First-principles data

PdNi3Ge4 (No. 11) by MACE-MPA-0 (machine-learned potential) => compression modulus 120 GPa